compound; symmetry; system; functional; remark; density of states within about 0.4 eV of the Fermi level [states/eV per atom]
CoSc₂As; Amm2, orthorhombic; Zn atom occupying an As lattice site, 1 in 6; HSE; -; 0.369
MgAuIn; F-43m; Cd substituting for In, 1 in 16; HSE; doubtful; 0.390
Ga₂Pt₂Ca; P4/nmm, tetragonal; neutral Ca-site vacancy, 30-atom cell; GGA-PBEsol; -; 0.409
AlB2-type MgB₂; P6/mmm, hexagonal; -; optB88-vdW; -; 0.225